[DFT-PBEsol] NbTaN2 (space group P3m1, No. 156): density of states within about 0.2 eV of the Fermi level = 0.249 states/eV per atom, mean Fermi velocity = 3.338 10⁵ m/s
[DFT-PBE] Fe2GaN3 (space group Imm2): density of states within about 0.2 eV of the Fermi level = 0.570 states/eV per atom
[DFT-r2SCAN] WS (space group P-6m2, No. 187): density of states within about 0.2 eV of the Fermi level = 0.817 states/eV per atom, mean Fermi velocity = 5.788 10⁵ m/s
[AM05] Mo2WTaC4 (space group P-6m2, No. 187), uniaxially strained by +3% along [1-100], zero transverse strain: density of states within about 0.2 eV of the Fermi level = 0.298 states/eV per atom
[DFT-r2SCAN] BiTiCa2O6 (space group Fm-3m, No. 225): density of states within about 0.2 eV of the Fermi level = 0.180 states/eV per atom
[DFT-PBE] hcp Ag: density of states within about 0.2 eV of the Fermi level = 0.293 states/eV per atom, mean Fermi velocity = 13.16 10⁵ m/s
[DFT (LDA)] Sn2C3 (space group R3m, No. 160): density of states within about 0.2 eV of the Fermi level = 0.154 states/eV per atom
[DFT-PBEsol] MoTi3N2 (space group Imm2, No. 44): density of states within about 0.2 eV of the Fermi level = 0.651 states/eV per atom
[RPBE] CoPd (space group R-3m): density of states within about 0.2 eV of the Fermi level = 1.155 states/eV per atom, mean Fermi velocity = 3.413 10⁵ m/s, spin polarisation near the Fermi level = -75.70 %, largest spin moment on one atom = 1.938 μB [expt.: CoPd (phase not stated): ordered moment = 1.97 μB (for Co, neutron diffraction)]
[TPSS] body-centered cubic Ti: density of states within about 0.2 eV of the Fermi level = 2.297 states/eV per atom, mean Fermi velocity = 2.925 10⁵ m/s
[DFT-PBEsol] Bi2Sn3 (space group Pn-3m, No. 224), under uniaxial strain of +1.5% in the [111] direction (remark: doubtful: the k-mesh, or the interpolation on it, may be too coarse): density of states within about 0.2 eV of the Fermi level = 0.360 states/eV per atom
[SCAN] TaYP2Cl2 (space group P-6m2, No. 187) (remark: doubtful): density of states within about 0.2 eV of the Fermi level = 0.619 states/eV per atom
[DFT-PBEsol] rock-salt ZrC, under uniaxial strain of +1.5% in the [001] direction: density of states within about 0.2 eV of the Fermi level = 0.156 states/eV per atom, mean Fermi velocity = 5.480 10⁵ m/s
[DFT-PBEsol] Si2CGe (space group R3m, No. 160), +1.6% isotropic strain within the (0001) plane: density of states within about 0.2 eV of the Fermi level = 0.199 states/eV per atom
[DFT-r2SCAN] Ni2Co4Ru (space group Cm, No. 8): density of states within about 0.2 eV of the Fermi level = 0.962 states/eV per atom, spin polarisation near the Fermi level = -58.82 %, largest spin moment on one atom = 1.939 μB
[DFT-PBEsol] CoCu2 (space group I4/mmm), +3.6% shear strain between [001] and [100]: density of states within about 0.2 eV of the Fermi level = 0.825 states/eV per atom, mean Fermi velocity = 3.523 10⁵ m/s, spin polarisation near the Fermi level = -61.79 %, largest spin moment on one atom = 1.572 μB, energy relative to the unstrained cell = 4.761 meV/atom, shear stress = 3.784 GPa
[LAK] Bi (space group P63/mmc): density of states within about 0.2 eV of the Fermi level = 0.568 states/eV per atom, mean Fermi velocity = 13.12 10⁵ m/s
[vdW-DF-C09] Ta2WMo2C5 (space group P3m1): density of states within about 0.2 eV of the Fermi level = 0.403 states/eV per atom
[rSCAN] In5PSb4 (space group R3m) (remark: doubtful): density of states within about 0.2 eV of the Fermi level = 0.035 states/eV per atom
[DFT-PBE] PdPt3Si4 (space group I4mm): density of states within about 0.2 eV of the Fermi level = 0.158 states/eV per atom
[WC] InPdCd2 (space group F-43m, No. 216): density of states within about 0.2 eV of the Fermi level = 0.262 states/eV per atom, mean Fermi velocity = 11.23 10⁵ m/s
[rev-vdW-DF2] Ge2InGaTe5 (space group P3m1, No. 156), +1% isotropic strain within the (0001) plane (remark: doubtful: the k-mesh, or the interpolation on it, may be too coarse): density of states within about 0.2 eV of the Fermi level = 0.362 states/eV per atom
[DFT-PBEsol] Fe2CoPtNi4 (space group Pmmm), +1.5% shear strain between [100] and [010]: density of states within about 0.2 eV of the Fermi level = 0.646 states/eV per atom, spin polarisation near the Fermi level = -46.71 %, largest spin moment on one atom = 2.832 μB, energy relative to the unstrained cell = 1.191 meV/atom, shear stress = 2.262 GPa
[DFT-PBE] InB4N5 (space group R3m, No. 160) (remark: doubtful): density of states within about 0.2 eV of the Fermi level = 0.159 states/eV per atom
[WC] Al3Ga3Cu2 (space group P-4m2, No. 115), with the lattice vectors of Ag2Ga3Al3: density of states within about 0.2 eV of the Fermi level = 0.366 states/eV per atom
[DFT-PBEsol] ErCu2Y (space group Fm-3m, No. 225): density of states within about 0.2 eV of the Fermi level = 1.643 states/eV per atom, mean Fermi velocity = 1.880 10⁵ m/s, spin polarisation near the Fermi level = -61.83 %, shear modulus (Hill average) = 37.08 GPa, Young's modulus (Hill average) = 95.02 GPa, elastic constant C11 = 114.8 GPa
[PBE+D2] CuRh (space group Pmma, No. 51): density of states within about 0.2 eV of the Fermi level = 1.438 states/eV per atom, mean Fermi velocity = 2.367 10⁵ m/s, spin polarisation near the Fermi level = -6.02 %, largest spin moment on one atom = 0.484 μB
[WC] NbTa (space group Pm-3m, No. 221), 4 GPa: density of states within about 0.2 eV of the Fermi level = 1.430 states/eV per atom, mean Fermi velocity = 5.646 10⁵ m/s
[DFT-PBEsol] half-Heusler NiMnSb (space group F-43m), +2.4% uniaxial strain along [001]: density of states within about 0.2 eV of the Fermi level = 0.246 states/eV per atom, mean Fermi velocity = 8.001 10⁵ m/s, spin polarisation near the Fermi level = 94.02 %, largest spin moment on one atom = 3.530 μB, energy relative to the unstrained cell = 3.459 meV/atom, uniaxial stress, positive in tension = 2.890 GPa [expt.: unstrained NiMnSb (half-Heusler, F-43m): ordered moment = 3.85 μB (for Mn, spin moment only, XMCD sum rules)]
[DFT-r2SCAN] Pd5PtSi3 (space group Amm2, No. 38): density of states within about 0.2 eV of the Fermi level = 0.188 states/eV per atom
[PBE+D3] Mg2PbPBr3 (space group P4/mmm): density of states within about 0.2 eV of the Fermi level = 0.127 states/eV per atom
[DFT-PBE] FeMnSr2O6 (space group P4/mmm, No. 123), (001) plane strained biaxially by +1.5%, remaining dimensions unchanged (remark: doubtful): density of states within about 0.2 eV of the Fermi level = 0.142 states/eV per atom, spin polarisation near the Fermi level = 31.90 %